1. NiSi2/Si (111) interface, with segregated Al: r2SCAN meta-GGA specific interfacial energy 0.09 J/m^2
2. Fm-3m Cu(110) on P21/c La2SiO5(100): r²SCAN+rVV10 with HSE06 band edges (remark: this method failed a lab check: a barrier's change between two metals on one substrate) ΦBn 2.30 eV, ΦBp 3.94 eV
3. V5Si3/Si (110) interface, with segregated B: r2SCAN meta-GGA specific interfacial energy 1.27 J/m^2
4. film of RhSi (100) on MgO (100): r²SCAN+rVV10 (remark: this method failed a lab check: work of separation) interfacial work of separation 0.84 J/m^2
5. crystalline Tc gate electrode on ZrO2, with 4.5 interfacial O atoms per nm²: r2SCAN meta-GGA (remark: a learned potential made the glass; this method failed its lab check) effective work function (EWF) 4.510 eV
6. Tm/GaN (10-10) interface: r²SCAN with HSE06 band edges (remark: this method failed its lab check; 4f levels left out) ΦBn 0.51 eV, ΦBp 2.65 eV
7. LaRu2/6H-SiC (000-1) interface: r2SCAN meta-GGA specific interfacial energy 1.05 J/m^2
8. Fddd TiGe2(111) on 6H SiC(10-10): r²SCAN+rVV10 shortest nearest-neighbor distance across the interface 1.98 Å